Formula & Symmetry & Case & Theory & Remark & Result \\
\hline
SiOCH model surface of methylated a-SiO$_{2}$ (2.8 Si-CH$_{3}$/nm², 1.4 OH/nm²) & - & reaction O-H* + SiMe3(NHSiMe3) → O-SiMe3* + SiMe3(NH2) (SiMe3(NHSiMe3) = hexamethyldisilazane), in-plane cell area 1.45 nm² & ωB97M-V//r2SCAN+rVV10 & not checked against measurements; one patch of a glass that a learned potential made; the slab may have a lower form & ΔE$_{rxn}$ (separated reactants → adsorbed products) -1.34 eV; ΔE, separated reactants → separated products -0.84 eV; by-product desorption energy 0.50 eV \\
single N-for-O substitution in a low-density model of amorphous InGaZnO$_{4}$ at 4.75 g/cm³ & - & E$_{F}$ = E$_{C}$, relative to ½N$_{2}$ and ½O$_{2}$, O site with neighbors Ga (1.84 Å), Ga (2.02 Å), In (2.25 Å) and Zn (2.35 Å) in the pristine host & DD-PBE0 & a learned potential made the glass; not checked against measurements, and a related check on crystals missed; one site in one model & formation energy in charge state +1 6.23 eV; formation energy in charge state -1 3.19 eV \\
2H-molybdenum disulphide & P6$_{3}$/mmc, hexagonal & interstitial Al ($\mathrm{Al_{i}}$) & HSE06 hybrid DFT & a further charge may be stable; a lower state may be missing; this method missed its lab check & lowest stable charge state q 0.00 e \\
polar Pca2₁ phase of HfO$_{2}$ with 6.25 cat.% Sc and compensating vacancies on 1.56% of O sites & - & at zero stress, single quasirandom Hf$_{30}$Sc$_{2}$O$_{63}$ supercell without domain walls, tensor axes: 1 long axis, 3 along P (P = 0 in fluorite) & DFT (PBEsol) & not checked against measurements & piezoelectric stress constant e33 -1.20 C/m²; piezoelectric stress constant e31 -1.36 C/m²; piezoelectric stress constant e32 -1.31 C/m²; piezoelectric stress constant e15 -0.20 C/m²; piezoelectric stress constant e24 0.65 C/m² \\